crystal & space group & case & theory & theoretical smallest valence-to-conduction band gap at the same k-point [eV] \\
\hline
omeiite (OsAs$_2$) & Pnnm & +1% biaxial strain in the (010) plane & PBEsol & 0.874 \\
Sc3InS3Se3 & R3m & - & LDA & 1.468 \\